First-principles data

AsSU (P4/nmm), (001) facet, 7.9 Å film by r2SCAN meta-GGA => density of electronic states g(E) within roughly 0.2 eV on either side of the Fermi level 0.713 states/eV per atom, degree of spin polarisation around EF 83.69 %, maximum local spin moment 2.540 μ_B
L12 MgPt3, (111) facet, 4.5 Å film by r²SCAN+SOC (remark: doubtful) => density of electronic states g(E) within roughly 0.2 eV on either side of the Fermi level 0.815 states/eV per atom
tetragonal Al3CePd by r2SCAN meta-GGA => density of electronic states g(E) within roughly 0.2 eV on either side of the Fermi level 1.284 states/eV per atom
Hf6PdGa2 (P-62m), (10-10) surface, 20.2 Å film by HSE06 hybrid DFT => density of electronic states g(E) within roughly 0.2 eV on either side of the Fermi level 0.609 states/eV per atom